formula  case  method  remark  result
a-SiO₂ with a surface OH coverage of 4.1 per nm²  reaction [CHO2]* + HfCp(NMe2)3 → NMe2* + [CHO2]Hf(C5H5)(NMe2)2 (HfCp(NMe2)3 = (cyclopentadienyl)tris(dimethylamido)hafnium) at a full inhibitor layer of HCOOH (bound by HCOOH + OH* → CHO2* + H2O; 4.1 per nm²), supercell area of 1.45 nm²  rev-vdW-DF2//r2SCAN+rVV10  not checked against measurements; one patch of a glass that a learned potential made; the slab has a lower form  ΔE‡ relative to the separated reactants 1.04 eV; transition-state energy relative to the adsorbed state 1.62 eV; ΔE_r for forming the adsorbed products from the non-interacting reactants 0.01 eV; reaction energy including product desorption, relative to the separated reactants -0.67 eV
clean W(110)  reaction HfCp(NMe2)3 → Hf(C5H5)(NMe2)2* + NMe2* (HfCp(NMe2)3 = (cyclopentadienyl)tris(dimethylamido)hafnium) at a full inhibitor layer of butanethiol (bound by BuSH → C4H9* + S* + ½ H2; 2.7 per nm²), supercell area of 1.48 nm²  optB88-vdW//r2SCAN+rVV10  not checked against measurements; an unconfirmed saddle; the inhibitors move aside, over an unknown barrier  ΔE‡ relative to the separated reactants 0.87 eV; transition-state energy relative to the adsorbed state 2.01 eV; ΔE_TS, inhibited minus uninhibited surface, each at its best site 3.11 eV
amorphous Si3N4 with 4.3 NH2 and 4.3 NH per nm²  reaction [C5H7O2]* + TiCl4 → Cl* + [C5H7O2]TiCl3 at a full inhibitor layer of acetylacetone (enol) (bound by Hacac + NH2* → C5H7O2* + NH3; 3.4 per nm²), less one molecule per cell,, 1.16 nm² cell  HSE06-D3(BJ)//r2SCAN+rVV10  not checked against measurements; its edge-sharing tetrahedra may be unusually reactive; one patch of a glass that a learned potential made; the slab has a lower form  ΔE‡ relative to the separated reactants 1.66 eV; transition-state energy relative to the adsorbed state 2.75 eV; ΔE_r for forming the adsorbed products from the non-interacting reactants 0.05 eV; reaction energy including product desorption, relative to the separated reactants -0.14 eV
a-HfO₂ with a surface OH coverage of 6.7 per nm²  reaction O-H* + HfCp(OMe)3 → O-Hf(C5H5)(OMe)2* + MeOH (HfCp(OMe)3 = (cyclopentadienyl)trimethoxohafnium) at a full inhibitor layer of bis(dimethylamino)dimethylsilane (bound by SiMe2(NMe2)2 + H* → SiC4H12N* + C2H7N; 1.7 per nm²), supercell area of 1.19 nm²  ωB97M-V//r2SCAN+rVV10  not checked against measurements; includes a rearrangement of the surface; one patch of a glass that a learned potential made; the top may be a constrained point on the way into the layer  ΔE‡ relative to the separated reactants -0.22 eV; ΔE_TS, inhibited minus uninhibited surface, each at its best site 1.83 eV